Computed values

Meep, on r2SCAN with the gap of HSE06 gives KTaO3 (Pm-3m) a wire-grid polarisation extinction ratio for 193 nm light of 45.5 dB and a WGP transmittance at 193 nm of 28 %.

Meep, on r2SCAN with the gap of HSE06 predicts that NdCd₃P₃ (No. 194) has a wire-grid polarisation extinction ratio for 193 nm light of 17.7 dB and a WGP transmittance at 193 nm of 32 %.

Meep, on r2SCAN+rVV10 with the gap of HSE06 predicts that Sb₈O₈BrCl₃F₄ (No. 1) has a wire-grid polarisation extinction ratio for 193 nm light of 50.4 dB.

Meep, on r2SCAN with the gap of HSE06 gives Ba₁₆Ga₈TaNb₇O₄₈ (No. 225) a wire-grid polarisation extinction ratio for 193 nm light of 55.1 dB and a WGP transmittance at 193 nm of 28 %.

Meep, on r2SCAN with the gap of HSE06 predicts that Li₃PS₄ (No. 121) (gap: HSE06, wavelength: 193, period: 100, width: 30, height: 150) has a wire-grid polarisation extinction ratio for 193 nm light of 36.5 dB and a WGP transmittance at 193 nm of 24 %.

Meep, on r2SCAN+D4 predicts that Zr₅N₄ (No. 164) has a wire-grid polarisation extinction ratio for 193 nm light of 30.3 dB and a WGP transmittance at 193 nm of 27 %.

Meep, on r2SCAN+U with the gap of VASP's G₀W₀@r2SCAN gives NiV₂O₆ (No. 12) (gap: G0W0, wavelength: 193, period: 100, width: 30, height: 150) a wire-grid polarisation extinction ratio for 193 nm light of 42.3 dB and a WGP transmittance at 193 nm of 27 %.

Meep, on r2SCAN with the gap of HSE06 predicts that NaTi₂SbO₆ (No. 146) has a wire-grid polarisation extinction ratio for 193 nm light of 32.0 dB and a WGP transmittance at 193 nm of 26 %.

Meep, on r2SCAN+U with the gap of HSE06 predicts that mcbirneyite (Cu₃V₂O₈) has a wire-grid polarisation extinction ratio for 193 nm light of 32.3 dB and a WGP transmittance at 193 nm of 28 %.

Meep, on r2SCAN+rVV10 with the gap of HSE06 gives TiSb2O5 (C2/c) a wire-grid polarisation extinction ratio for 193 nm light of 37.6 dB and a WGP transmittance at 193 nm of 22 %.

Meep, on r2SCAN gives PtB (No. 164) a wire-grid polarisation extinction ratio for 193 nm light of 26.0 dB and a WGP transmittance at 193 nm of 28 %.

Meep, on r2SCAN predicts that CdZn₂TeIBr₃ (No. 156) has a wire-grid polarisation extinction ratio for 193 nm light of 32.9 dB and a WGP transmittance at 193 nm of 28 %.

Meep, on r2SCAN with the gap of HSE06 gives Cs₄PrDy₂BiSeS₇ (No. 160) a wire-grid polarisation extinction ratio for 193 nm light of 46.0 dB and a WGP transmittance at 193 nm of 28 %.

Meep, on r2SCAN+rVV10 with the gap of G₀W₀@r2SCAN predicts that Rb₂In₂TeS₃ (No. 15) (gap: G0W0, wavelength: 193, period: 100, width: 30, height: 150) has a wire-grid polarisation extinction ratio for 193 nm light of 39.2 dB and a WGP transmittance at 193 nm of 26 %.

an index that was given by hand predicts that wolframite NiWO₄ (gap: HSE06, wavelength: 193, period: 100, width: 30, height: 150) (remark: with an index that was given by hand) has a wire-grid polarisation extinction ratio for 193 nm light of 47.3 dB, a WGP transmittance at 193 nm of 28 %, an index of refraction of the film at 193 nm of 2.23 and a film k at 193 nm of 1.12.

Meep, on r2SCAN gives La₂Pd₁₁Ga₃Th₄O₁₀ (No. 139) a wire-grid polarisation extinction ratio for 193 nm light of 44.5 dB and a WGP transmittance at 193 nm of 28 %.